{"compound": "the reaction Ti(CH3CH(CH3)OH)(CH3CH(CH3)O)N* → Ti(CH3CH(CH3)O)N* + CH3CH(CH3)OH* on N/Ti-terminated TiN(100)", "method": "rev-vdW-DF2", "Ti-O bond length in the transition state (breaking bond) [Å]": 3.46, "magnitude of the TS imaginary frequency with the slab atoms held fixed [1/cm]": 38, "net atomic Bader charges summed over the adsorbate in the transition state [e]": -0.71, "ZPE correction to E_a,fwd [eV]": -0.01}
{"compound": "the reaction Ti(CH3CH(CH3)O)2* → Ti(CH3CH(CH3)O)* + CH3CH(CH3)O* on Al-terminated γ-TiAl(110)", "method": "rev-vdW-DF2", "Ti-O bond length in the transition state (breaking bond) [Å]": 2.85, "magnitude of the TS imaginary frequency with the slab atoms held fixed [1/cm]": 106, "net atomic Bader charges summed over the adsorbate in the transition state [e]": -0.46, "ZPE correction to E_a,fwd [eV]": -0.02}